Calculated properties

Formula, Case, Method, Remark, Result
bare (110)-oriented rutile SnO2 surface, "etch step *OH + *OH → *O + H2O(g) (H2O forming from OH and a neighbouring OH; once the site has reacted with 2 HF), simulation cell of 1.29 nm²", r2SCAN+rVV10, sensitive to the slab's thickness, "difference in outward supercell dipole between the transition state and the starting surface (TS minus surface) -0.19 e Å; highest occupied energy level of the slab relative to vacuum after the reaction step and removal of any gaseous product -8.31 eV; lowest unoccupied energy level of the slab relative to vacuum after the reaction step and removal of any gaseous product -7.00 eV; change in supercell dipole along the outward surface normal, from the pre-reaction surface to the post-reaction surface free of gaseous products -0.35 e Å"
(101) face of α-cristobalite (SiO2) bearing 4.9 single silanols (≡Si–OH) per square nanometre, "reaction O-In(NMe2)2* + NH3 → O-In(NH2)(NMe2)* + HNMe2 (co-reactant's ligand exchange; following O-H* + In(NMe2)3 → O-In(NMe2)2* + HNMe2; the grafted In is bonded to one O and one OH of the surface), in-plane supercell area of 1.63 nm²", r2SCAN+rVV10, the starting surface has a lower form, "Δμ_⊥ per cell after the step vs. the surface before it (positive outward, any gas product removed) -0.31 e Å"
hydrogen-terminated germanium (110) with one Ge-H bond per top-layer atom, "etch step (*Ge)(*GeH)2Ge(NH2) + HCl(g) → (*Ge)(*GeH)GeCl(NH2) + *GeH2 (HCl breaking the Ge-Ge chain bond), simulation cell of 1.36 nm²", r2SCAN+rVV10, -, difference in outward supercell dipole between the transition state and the starting surface (TS minus surface) -0.65 e Å; Hirshfeld charge on the reacting Cl atom at the transition state -0.39 e; Hirshfeld charge on the reacting H atom at the transition state -0.06 e; change in the slab's outward dipole per simulation cell from the unreacted surface to the products before desorption -0.02 e Å
"Si0.5Ge0.5(100)-(2×1), with one H on each dimer atom", "etch step (*Ge)(*Si)(*SiH)GeH + Cl2(g) → (*Ge)(*SiH)GeHCl + *SiCl (Cl2 breaking the Ge-Si back bond), at the Ge that starts bonded to H at 1.54, Si at 2.40, Si at 2.46 and Ge at 2.44 Å, whose 2.40 Å bond breaks, 1.22 nm² cell", r2SCAN+rVV10, one random arrangement of the alloy, "change in supercell dipole along the outward surface normal, from the pre-reaction surface to the post-reaction surface free of gaseous products -0.30 e Å"